Relaxed structures from a DFT study of interstitial Ni at the Ga core of the perfect 60° dislocation in GaP (F-43m)

They can include metastable forms and reference structures, such as a clean host or a free molecule. Learned potentials proposed many of the starting structures, and made any amorphous part.

The defect in the dipole's cell (Ga288NiP288), relaxed in r2SCAN:
577
Lattice="18.2202 -18.9769 -0.8794 21.7806 18.9769 0.4988 0 0 15.4207" pbc="T T T"
P 23.855 -0.415 -0.228
P 22.114 -3.564 0
Ga 17.616 -2.764 -0.016
Ga 24.328 -2.76 0.005
P 20.064 -6.717 0.144
Ga 22.281 -5.932 0.124
P 15.467 -3.601 0.067
P 19.868 -16.204 0.194
Ga 22.154 -15.411 0.193
P 22.303 -13.038 0.219
Ga 24.575 -12.283 0.235
Ga 17.88 -12.231 0.247
P 17.909 -9.874 0.246
P 24.617 -9.887 0.213
Ga 20.125 -9.081 0.204
P 26.862 -6.667 0.188
Ga 15.633 -5.946 0.202
Ga 29.11 -5.79 0.249
P 29.12 -3.337 0.168
Ga 15.538 -15.375 0.256
P 15.664 -13.027 0.307
Ga 26.869 -9.088 0.251
P 10.659 -0.655 0.264
Ga 13.526 -9.108 0.361
P 13.467 -6.782 0.362
Ga 11.18 -2.924 0.387
P 11.33 -9.884 0.484
Ga 31.543 -2.693 0.459
Ga 9.102 -6.128 0.589
P 38.908 -0.41 0.64
P 6.88 -6.783 0.695
P 9.09 -3.84 0.709
P 32.248 -0.418 0.671
Ga 34.688 0.49 0.662
Ga 4.976 -2.75 0.844
P 35.103 2.812 0.813
Ga 33.124 6.782 0.927
P 5.52 -0.431 1.037
Ga 7.869 0.298 1.043
Ga 1.189 0.427 1.016
Ga 30.907 3.839 0.98
P 30.898 6.129 1.032
P 8.492 2.629 1.107
P 28.754 3.021 1.132
Ga 28.666 9.881 1.126
Ga 10.913 3.314 1.231
P 10.881 5.768 1.211
Ga 26.501 6.808 1.2
P 13.129 9.074 1.231
P 26.461 9.132 1.218
P 24.34 5.949 1.307
Ga 13.126 6.651 1.281
P 19.872 9.081 1.33
Ga 15.385 9.867 1.304
Ga 22.087 9.887 1.307
P 22.139 12.25 1.335
P 15.439 12.256 1.308
Ga 17.706 13.036 1.35
Ga 24.356 13.066 1.297
P 15.626 2.727 1.409
Ga 17.84 3.543 1.438
Ga 24.471 3.598 1.364
P 17.697 5.913 1.358
Ga 19.913 6.713 1.355
P 17.888 15.409 1.4
P 24.525 15.423 1.375
Ga 20.18 16.224 1.412
P 13.864 -0.51 1.495
P 22.321 2.753 1.451
Ga 16.014 0.37 1.592
P 20.531 -0.42 1.676
P 27.185 -0.337 1.692
Ga 22.7 0.406 1.661
P 18.755 -3.568 1.934
Ga 20.941 -2.767 1.899
Ga 29.124 0.857 1.877
P 25.562 -3.515 1.975
Ga 14.344 -2.807 1.976
Ga 27.813 -2.662 2.028
Ga 18.801 -15.399 2.129
Ga 21.199 -12.243 2.147
P 21.243 -9.871 2.133
Ga 23.483 -9.09 2.131
P 16.743 -6.734 2.131
P 23.442 -6.708 2.068
Ga 18.933 -5.927 2.064
Ga 25.678 -5.901 2.093
P 16.555 -16.221 2.164
P 18.959 -13.035 2.167
Ga 14.604 -12.224 2.25
P 27.994 -9.924 2.198
Ga 16.81 -9.084 2.18
P 30.256 -6.629 2.208
P 14.614 -9.887 2.275
Ga 12.368 -6.024 2.306
P 12.252 -3.706 2.293
Ga 10.226 -9.151 2.434
Ga 32.545 -5.899 2.351
P 32.688 -3.513 2.395
P 10.198 -6.848 2.491
Ga 35.031 -2.759 2.453
Ga 5.839 -5.969 2.647
P 35.571 -0.42 2.585
Ga 37.866 0.414 2.572
Ga 31.412 0.681 2.638
P 5.924 -3.631 2.747
Ga 8.136 -2.969 2.676
Ga 34.115 3.665 2.76
P 34.181 5.989 2.834
P 2.214 -0.398 2.936
P 31.92 2.961 2.854
P 8.758 -0.704 2.996
Ga 4.505 0.411 2.964
P 5.019 2.75 2.997
Ga 7.369 3.473 3.03
P 7.468 5.87 3.05
Ga 29.803 6.845 2.983
P 29.772 9.151 3.035
Ga 27.656 3.765 3.077
P 27.61 6.076 3.114
Ga 9.752 6.621 3.119
Ga 12.005 9.915 3.139
P 12.174 2.61 3.196
P 14.305 5.883 3.231
Ga 23.231 6.738 3.239
P 16.518 9.075 3.239
P 23.183 9.093 3.227
Ga 25.377 9.912 3.161
P 25.407 12.253 3.209
Ga 12.619 0.24 3.313
P 25.579 2.805 3.299
Ga 14.411 3.493 3.297
P 21.04 5.923 3.288
Ga 16.543 6.693 3.273
Ga 18.755 9.87 3.257
P 18.815 12.243 3.273
Ga 21.055 13.048 3.27
P 21.244 15.414 3.33
Ga 23.498 16.241 3.317
P 19.006 2.75 3.389
Ga 21.193 3.562 3.365
P 17.196 -0.424 3.566
P 23.864 -0.411 3.625
Ga 19.37 0.396 3.565
Ga 25.999 0.481 3.574
Ga 17.615 -2.764 3.839
P 15.466 -3.602 3.923
P 22.117 -3.563 3.855
Ga 24.331 -2.757 3.859
P 19.863 -16.207 4.048
Ga 22.151 -15.411 4.047
P 20.064 -6.719 3.999
P 26.875 -6.654 4.043
Ga 22.281 -5.931 3.979
P 29.158 -3.3 4.024
Ga 15.514 -15.408 4.103
P 22.303 -13.038 4.074
Ga 24.576 -12.279 4.09
Ga 17.871 -12.243 4.101
P 17.906 -9.882 4.101
P 24.621 -9.882 4.068
Ga 20.122 -9.085 4.058
Ga 26.875 -9.078 4.106
Ga 15.632 -5.948 4.058
Ga 29.127 -5.765 4.105
P 10.658 -0.656 4.116
P 15.655 -13.05 4.16
Ga 13.524 -9.111 4.217
P 13.466 -6.784 4.217
Ga 11.18 -2.924 4.242
P 11.327 -9.889 4.34
Ga 31.614 -2.641 4.318
Ga 9.101 -6.127 4.444
P 38.894 -0.415 4.489
Ga 34.558 0.432 4.523
P 6.879 -6.783 4.552
P 9.09 -3.84 4.563
P 32.247 -0.315 4.554
Ga 4.973 -2.75 4.699
P 35.072 2.765 4.662
Ga 30.921 3.801 4.82
Ga 33.122 6.777 4.783
P 5.52 -0.432 4.894
Ga 7.869 0.298 4.9
Ga 1.177 0.426 4.865
P 30.902 6.1 4.878
P 8.493 2.629 4.963
P 28.761 2.999 4.975
Ga 28.666 9.882 4.985
Ga 10.914 3.315 5.086
P 10.883 5.771 5.066
Ga 13.127 6.654 5.136
Ga 26.5 6.808 5.058
P 13.131 9.079 5.087
P 26.46 9.132 5.075
Ga 24.471 3.599 5.223
P 17.697 5.913 5.214
P 24.34 5.95 5.164
Ga 19.913 6.715 5.211
P 19.871 9.082 5.185
Ga 15.387 9.871 5.158
Ga 22.087 9.889 5.161
P 15.445 12.263 5.163
P 22.137 12.252 5.19
Ga 17.713 13.038 5.204
Ga 24.355 13.067 5.153
P 24.522 15.424 5.231
P 13.863 -0.51 5.35
P 15.626 2.727 5.264
P 22.321 2.753 5.308
Ga 17.84 3.542 5.293
P 17.901 15.411 5.259
Ga 20.191 16.218 5.272
Ga 16.013 0.37 5.446
P 20.533 -0.42 5.53
Ga 22.703 0.406 5.513
P 27.169 -0.341 5.553
P 18.754 -3.569 5.788
P 25.57 -3.514 5.828
Ga 14.343 -2.807 5.831
Ga 20.941 -2.768 5.752
Ga 29.078 0.867 5.831
P 23.444 -6.708 5.922
Ga 18.932 -5.929 5.918
Ga 25.68 -5.899 5.946
Ga 27.825 -2.661 5.882
P 16.549 -16.225 6.017
Ga 18.796 -15.401 5.982
P 18.957 -13.037 6.021
Ga 21.198 -12.243 6.001
P 21.243 -9.872 5.988
Ga 16.809 -9.088 6.033
Ga 23.483 -9.09 5.985
P 16.742 -6.737 5.985
Ga 14.601 -12.232 6.101
P 14.613 -9.893 6.128
P 27.996 -9.92 6.052
P 30.261 -6.621 6.063
P 12.251 -3.706 6.148
Ga 12.367 -6.024 6.16
Ga 32.55 -5.89 6.204
Ga 10.224 -9.152 6.288
P 10.197 -6.849 6.345
P 32.705 -3.501 6.255
Ga 35.051 -2.751 6.319
P 35.578 -0.414 6.434
Ga 37.865 0.409 6.425
Ga 5.838 -5.967 6.502
Ga 8.137 -2.969 6.531
Ga 31.37 0.689 6.536
P 5.924 -3.63 6.602
Ga 34.11 3.649 6.61
P 31.91 2.96 6.723
P 34.179 5.977 6.688
P 2.204 -0.397 6.788
Ga 4.499 0.411 6.817
Ga 29.81 6.829 6.832
P 8.762 -0.705 6.851
P 5.017 2.75 6.851
Ga 7.369 3.473 6.884
Ga 27.667 3.756 6.928
P 7.468 5.871 6.904
P 29.774 9.139 6.887
P 27.614 6.068 6.966
Ga 9.753 6.623 6.973
Ga 12.007 9.92 6.993
Ga 25.375 9.914 7.017
P 12.175 2.609 7.051
P 14.306 5.884 7.085
P 21.04 5.923 7.143
Ga 16.543 6.694 7.128
Ga 23.23 6.74 7.094
P 16.518 9.077 7.094
P 23.182 9.095 7.082
Ga 18.755 9.872 7.113
P 18.814 12.245 7.132
P 25.406 12.255 7.065
Ga 21.056 13.047 7.129
Ga 12.62 0.24 7.168
P 19.005 2.749 7.244
P 25.584 2.802 7.155
Ga 14.411 3.493 7.152
Ga 21.192 3.562 7.22
P 21.245 15.412 7.194
Ga 23.497 16.241 7.175
P 17.195 -0.425 7.419
Ga 19.37 0.395 7.418
Ga 25.991 0.475 7.44
P 23.857 -0.414 7.483
P 22.115 -3.564 7.708
Ga 17.615 -2.765 7.693
Ga 24.33 -2.759 7.71
Ga 22.28 -5.933 7.833
P 15.466 -3.602 7.777
P 19.861 -16.207 7.901
Ga 22.15 -15.411 7.9
P 22.303 -13.038 7.928
Ga 24.575 -12.28 7.945
P 24.621 -9.882 7.922
Ga 20.122 -9.085 7.913
P 20.063 -6.72 7.853
P 26.874 -6.654 7.897
Ga 15.632 -5.948 7.911
P 29.159 -3.301 7.88
Ga 15.515 -15.408 7.956
P 15.655 -13.05 8.014
Ga 17.871 -12.243 7.955
P 17.906 -9.882 7.955
Ga 26.875 -9.079 7.961
Ga 29.127 -5.766 7.961
P 10.66 -0.655 7.976
Ga 13.523 -9.111 8.069
P 13.466 -6.785 8.071
Ga 11.179 -2.924 8.097
P 11.327 -9.89 8.193
Ga 31.617 -2.645 8.18
Ga 9.101 -6.128 8.3
P 38.889 -0.414 8.348
P 6.88 -6.785 8.404
P 9.09 -3.841 8.419
P 32.264 -0.324 8.416
Ga 34.565 0.431 8.369
P 35.074 2.764 8.517
Ga 4.974 -2.749 8.554
Ga 33.122 6.776 8.634
P 5.521 -0.432 8.745
Ga 1.175 0.426 8.722
Ga 30.92 3.799 8.69
P 30.902 6.098 8.739
Ga 7.87 0.298 8.753
P 8.493 2.629 8.816
P 28.763 2.99 8.835
Ga 28.667 9.878 8.835
Ga 10.914 3.315 8.94
P 10.883 5.77 8.92
Ga 26.5 6.807 8.908
P 13.131 9.078 8.94
P 26.46 9.131 8.927
P 24.34 5.95 9.017
Ga 13.127 6.653 8.99
P 19.871 9.082 9.04
Ga 15.385 9.873 9.012
Ga 22.086 9.888 9.018
P 15.442 12.266 9.019
P 22.138 12.251 9.048
Ga 24.355 13.067 9.009
P 15.626 2.727 9.119
Ga 17.84 3.542 9.148
Ga 24.47 3.599 9.075
P 17.697 5.913 9.068
Ga 19.912 6.714 9.066
Ga 17.711 13.04 9.064
P 17.896 15.413 9.131
P 24.523 15.424 9.087
Ga 20.187 16.219 9.135
P 13.864 -0.51 9.205
P 22.32 2.753 9.161
Ga 16.014 0.37 9.301
P 20.528 -0.421 9.385
P 27.18 -0.342 9.41
Ga 22.696 0.405 9.368
P 18.754 -3.569 9.642
Ga 20.941 -2.768 9.606
P 25.559 -3.519 9.679
Ga 14.344 -2.808 9.686
Ga 27.809 -2.67 9.729
Ga 29.11 0.851 9.682
Ga 18.801 -15.398 9.836
P 21.242 -9.872 9.842
Ga 23.482 -9.092 9.839
P 16.743 -6.735 9.839
P 23.44 -6.71 9.776
Ga 18.933 -5.928 9.772
Ga 25.675 -5.904 9.799
P 16.554 -16.219 9.871
P 18.958 -13.035 9.876
Ga 21.199 -12.243 9.855
P 27.994 -9.925 9.907
Ga 16.81 -9.085 9.887
P 30.255 -6.632 9.918
Ga 14.603 -12.224 9.952
P 14.614 -9.887 9.982
Ga 12.368 -6.026 10.015
P 12.252 -3.708 10.002
Ga 10.225 -9.154 10.143
Ga 32.542 -5.894 10.061
P 32.676 -3.508 10.127
P 10.198 -6.85 10.2
Ga 35.021 -2.757 10.188
P 35.564 -0.416 10.293
Ga 37.864 0.416 10.285
Ga 5.839 -5.968 10.355
Ga 8.137 -2.969 10.386
Ga 31.415 0.679 10.409
P 5.924 -3.631 10.456
Ga 34.118 3.662 10.46
P 34.18 5.987 10.541
P 2.214 -0.399 10.638
P 31.925 2.955 10.593
P 8.759 -0.704 10.706
Ga 4.505 0.412 10.669
P 5.018 2.75 10.704
Ga 7.369 3.472 10.738
Ga 29.806 6.835 10.686
P 29.773 9.143 10.741
Ga 27.658 3.76 10.774
P 7.468 5.87 10.758
P 27.611 6.071 10.819
Ga 9.752 6.62 10.828
Ga 12.004 9.913 10.847
P 12.174 2.609 10.905
P 14.305 5.883 10.94
Ga 23.231 6.738 10.949
P 16.517 9.075 10.947
P 23.183 9.093 10.937
Ga 25.377 9.912 10.871
P 25.407 12.253 10.919
Ga 12.62 0.239 11.023
P 25.579 2.801 11.008
Ga 14.41 3.492 11.007
P 21.04 5.923 10.998
Ga 16.543 6.693 10.982
Ga 18.755 9.87 10.968
P 18.814 12.242 10.988
Ga 21.055 13.047 10.985
Ga 23.498 16.241 11.031
P 19.006 2.749 11.099
Ga 21.192 3.561 11.075
P 21.245 15.413 11.054
P 17.195 -0.424 11.276
P 23.85 -0.415 11.334
Ga 19.369 0.395 11.275
Ga 25.983 0.472 11.281
Ga 17.616 -2.765 11.549
P 15.467 -3.602 11.633
P 22.113 -3.564 11.563
Ga 24.327 -2.76 11.565
P 20.064 -6.716 11.708
Ga 22.28 -5.932 11.688
P 29.109 -3.351 11.728
P 19.867 -16.204 11.755
Ga 15.541 -15.369 11.805
Ga 22.154 -15.411 11.755
P 22.303 -13.039 11.782
Ga 24.574 -12.284 11.799
Ga 17.881 -12.229 11.81
P 17.91 -9.873 11.81
P 24.615 -9.889 11.777
Ga 20.125 -9.081 11.768
Ga 26.867 -9.091 11.816
P 26.858 -6.672 11.752
Ga 15.633 -5.948 11.767
Ga 29.105 -5.797 11.813
P 10.658 -0.656 11.826
P 15.665 -13.022 11.868
Ga 13.524 -9.111 11.925
P 13.466 -6.784 11.926
P 11.328 -9.889 12.049
Ga 11.18 -2.925 11.952
Ga 31.511 -2.682 12.038
Ga 9.102 -6.128 12.154
P 38.911 -0.411 12.193
Ga 34.688 0.502 12.232
P 6.88 -6.783 12.259
P 9.091 -3.841 12.273
P 32.124 -0.405 12.331
Ga 4.975 -2.749 12.409
P 35.108 2.819 12.373
Ga 30.917 3.808 12.543
Ga 33.121 6.776 12.492
P 5.519 -0.431 12.601
Ga 7.868 0.298 12.609
Ga 1.191 0.427 12.569
P 30.899 6.106 12.591
P 8.492 2.629 12.672
P 28.755 3.009 12.681
Ga 28.666 9.881 12.69
Ga 10.913 3.314 12.795
P 10.881 5.768 12.776
Ga 13.126 6.651 12.846
Ga 26.5 6.807 12.763
P 13.129 9.074 12.796
P 26.461 9.131 12.782
Ga 24.471 3.597 12.931
P 17.696 5.913 12.923
P 24.34 5.948 12.873
Ga 19.913 6.713 12.921
P 19.871 9.081 12.896
Ga 15.384 9.867 12.866
Ga 22.087 9.887 12.872
P 22.139 12.25 12.902
P 15.439 12.256 12.871
Ga 17.706 13.035 12.917
Ga 24.356 13.066 12.864
P 24.525 15.423 12.942
P 15.625 2.727 12.975
P 22.321 2.753 13.017
Ga 17.84 3.542 13.003
P 17.889 15.408 12.983
Ga 20.182 16.222 12.992
P 13.863 -0.51 13.06
P 20.529 -0.42 13.241
Ga 16.013 0.37 13.157
Ga 22.698 0.405 13.224
P 27.153 -0.364 13.252
P 18.755 -3.569 13.498
P 25.552 -3.524 13.538
Ga 14.344 -2.807 13.542
Ga 20.941 -2.768 13.463
Ga 29.032 0.876 13.527
P 23.439 -6.711 13.632
Ga 18.933 -5.928 13.629
Ga 27.802 -2.687 13.588
P 16.576 -16.169 13.728
Ga 18.824 -15.379 13.693
P 18.967 -13.021 13.731
Ga 21.206 -12.237 13.712
P 21.244 -9.868 13.698
Ga 16.81 -9.085 13.744
Ga 23.483 -9.091 13.695
P 16.743 -6.734 13.695
Ga 25.673 -5.908 13.657
Ga 14.6 -12.225 13.812
P 14.613 -9.888 13.839
P 27.99 -9.93 13.763
P 30.246 -6.643 13.772
Ga 12.368 -6.024 13.871
Ga 32.534 -5.915 13.914
P 12.252 -3.706 13.858
Ga 10.226 -9.152 13.999
P 32.657 -3.536 13.96
Ga 35.003 -2.754 14.025
P 10.198 -6.848 14.056
P 35.719 -0.442 14.15
Ni 33.492 -0.306 14.117
Ga 37.965 0.484 14.134
Ga 5.839 -5.968 14.211
Ga 8.138 -2.97 14.241
P 5.926 -3.63 14.312
Ga 31.251 0.732 14.334
Ga 34.107 3.652 14.324
P 34.177 5.981 14.399
P 2.209 -0.397 14.498
Ga 4.502 0.411 14.528
P 31.899 2.98 14.453
Ga 29.806 6.841 14.541
P 8.761 -0.704 14.561
P 5.017 2.75 14.561
Ga 7.368 3.471 14.595
Ga 27.661 3.764 14.637
P 7.466 5.868 14.614
P 29.773 9.148 14.596
P 27.612 6.074 14.675
Ga 9.75 6.617 14.684
Ga 12 9.906 14.704
Ga 25.377 9.912 14.726
P 12.174 2.609 14.761
P 14.304 5.883 14.796
Ga 16.543 6.693 14.838
Ga 23.231 6.738 14.804
P 16.516 9.075 14.803
P 23.183 9.093 14.792
Ga 18.754 9.869 14.823
P 18.813 12.241 14.841
P 25.408 12.253 14.774
Ga 21.054 13.045 14.839
Ga 12.62 0.24 14.879
P 25.583 2.799 14.863
Ga 14.41 3.493 14.863
Ga 21.192 3.561 14.93
P 21.04 5.923 14.853
P 21.247 15.411 14.903
Ga 23.499 16.242 14.884
P 19.006 2.75 14.954
P 17.195 -0.424 15.131
Ga 19.37 0.396 15.131
Ga 25.99 0.47 15.143
